W diffusion along the Σ5 (001) twist grain boundary in bcc Mo / r2SCAN (remark: this method missed its lab check) / energy of the substitutional W above the most stable state of W there 0.00 eV / energy of the pair of substitutional W and a vacancy on Mo sites above the most stable state of W there 1.47 eV / energy of the W interstitial or interstitialcy above the most stable state of W there 2.03 eV
beta-Ga2O3 [C2/m], Zn on Ga's site, on the Ga site with 4 O neighbours at a mean 1.84 Å, net spin 2 μB at charge +1 and 1 μB at charge 0, in a metastable form at charge 0 / HISS (remark: from an extrapolated curve; such barriers missed their lab check, and real ones can be far lower) / classical capture barrier from the configuration-coordinate curves (electron capture at charge +1) 1.05 eV
NH$_{2}$/NH-terminated β-Si$_{3}$N$_{4}$(0001) (6.0 and 6.0 nm⁻², respectively), one impact of a neutral 50 eV Ar atom, incident along the normal, on a line that passes 1.55 Å from H 0.1 Å above the top and 0.40 Å from H 0.8 Å below the top, slab at 0 K, at the moment of the greatest force on the projectile / r2SCAN+rVV10 on r2SCAN geometries (remark: not checked against measurements; one trajectory, not a mean) / potential energy (relative to the slab at rest and the projectile far away) 15.17 eV
amorphous In-Ga-Zn-O (In:Ga:Zn = 5:1:3), O atom (bonded to 1 In, 1 Ga and 1 Zn; 2.66 Å from the defect) at interstitial H (charge -1; as H on metal; nearest metals Zn at 1.7 Å, In at 1.9 Å, Zn at 2.5 Å, Ga at 2.9 Å and In at 3.2 Å) / HSE06 on r2SCAN geometries (remark: such values missed their lab check; a learned potential made the glass; usually not the lowest form at this charge) / quadrupole coupling C_Q of ¹⁷O 5.37 MHz